DFT results

With RPBE on r²SCAN geometries, we obtain for Au substituting for W in amorphous WSi₂ (mean across local environments, one per site) (remark: not checked against measurements; a learned potential made the glass) an E_sub (vs. bulk Au and bulk W) of 1.30 eV.
With HSE06-D3//r²SCAN+rVV10, we obtain for EtOH adsorbed on fluorinated monoclinic ZrO2(001), with 7.5 bridging F per nm² (coverage 0.93 per nm², intact) (remark: not checked against measurements) an adsorption energy, defined as E(adsorbate/surface) − E(surface) − E(free adsorbate) of -1.42 eV.